Calculated properties

formula	case	functional	remark	result
O vacancy near the SiO2/Si(001) interface (model 3)	0.1 Å into the amorphous SiO2 from interface 1, total charge 0, reaction: Si-Si + NH3 → Si-NH2 + H-Si	HSE06 hybrid DFT	one path at one site in one model; the bonds that change differ from those named; may include a change elsewhere in the stack; not checked against measurements	E_IS − E(site⁰) − E(NH3, gas) 0.49 eV; transition-state energy relative to the isolated neutral site and gas-phase NH3 2.17 eV; final-state energy, E_FS, with the bare neutral site and NH3 in the gas phase as the energy zero 0.15 eV
regular Si-N bond in the near-interface region between nitrided SiO2 and the polar faces of 4H-SiC	0.3 Å into the amorphous SiO2 from interface 1, the Si face, (0001), of 4H-SiC against nitrided SiO2, total charge 0, reaction: Si-N + NH3 → Si-NH2 + H-N	HSE06 hybrid DFT	one path at one site in one model; not checked against measurements	E_IS − E(site⁰) − E(NH3, gas) 0.24 eV; final-state energy, E_FS, with the bare neutral site and NH3 in the gas phase as the energy zero 2.51 eV